Simulation summary

Calculations on an O atom (bonded to 3 In; 2.89 Å from the defect) at an O vacancy (charge +2; the missing O was bonded to 3 In and 1 Ga; nearest metals Ga at 2.1 Å, In at 2.3 Å, In at 2.6 Å, In at 2.6 Å and Ga at 3.3 Å) in low-density non-crystalline InGaZnO₄ (mass density 5.53 g/cm³) with HSE06 on r²SCAN geometries (remark: such values missed their lab check; a learned potential made the glass; includes a lasting rearrangement of the glass) yield a quadrupole coupling C_Q of ¹⁷O of 2.83 MHz.

Calculations on orthorhombic intermetallic CaCd₂ (#74) (axes a < b < c) with r2SCAN yield a lattice constant a of 4.930 Å, a lattice constant b of 7.567 Å and a lattice constant c of 8.399 Å.

With RPBE//r²SCAN+rVV10, we obtain for the reaction N(g) → N(surface) on initially bare Mo(110), after adsorbing 3.6 N per nm² (0.84 nm² cell) (remark: r2SCAN+rVV10 missed its lab check) a mean reaction energy (from zero up to this coverage) of -6.54 eV.

Calculations on an O vacancy with 2 N in place of 2 O beside it near the interface of amorphous Al2O3 on bixbyite In2O3(001) (0.0 Å into the bixbyite In2O3 from interface 1) with TASK (remark: one site in one model; one charge is only metastable; includes a wider rearrangement of the stack; the same calculation in HSE06 missed its lab check) yield a transition level above valence band of bixbyite In2O3 (+3/+2) of 2.69 eV.